## SrCa3Rh (R-3m), Zr substituting for Ca, 1 in 21
r²SCAN results
energy of substitution: 0.4 eV

## Fe₄GaAl₃ (Pmmm, no. 47), Os(Fe) defect (next to 8 Al), 1/16 substitution
PET-OMat-S (machine-learned potential) results
energy of substitution: -0.1 eV

## V₂MoB₆ (P6/mmm, no. 191), Mn(V) defect, 1/6 substitution
BLYP results
remark: doubtful: it includes the strain energy of another functional's geometry
energy of substitution: 1.3 eV

## rock-salt ZnO, Na(Zn) defect, 1/27 substitution
r2SCAN+rVV10 results
remark: doubtful
energy of substitution: 0.8 eV